Simulation summary

## As2 Bi1 Ca4 Mg2 Sb1 in Cm
PBEsol+D3 results
calculated direct band gap: 0.991 eV

## C6H8N2O2 in P2_1/c, under 1.5 GPa pressure
HSE06+D3(BJ) results
calculated direct band gap: 3.271 eV

## In4 O9 Pb3 in R32, lattice parameters set to Ba3In4O9 values
EV93 results
calculated direct band gap: 2.354 eV

## H6 Mg1 Sr2 in P-3m1, under uniaxial strain of +2% in the [11-20] direction
HSE06 hybrid DFT results
calculated direct band gap: 4.016 eV
strain energy: 1.215 meV atom⁻¹
applied uniaxial stress (σ > 0 for tension): 1.701 GPa

## Cs1 Rh1 S2 in R3m
HSE06 hybrid DFT results
calculated direct band gap: 2.419 eV

## Cl1 F3 K2 Pd1 in Amm2
HSE06 hybrid DFT results
calculated direct band gap: 3.514 eV
median optical excitation energy: 12.03 eV

## C6H9AlF3NO in P21/c
r2SCAN+D4 results
calculated direct band gap: 4.015 eV

## N2 O8 Sr1 Ti1 in C2/c, -3.6% (100) biaxial strain, out-of-plane dimension fixed
HSE06 hybrid DFT results
calculated direct band gap: 3.851 eV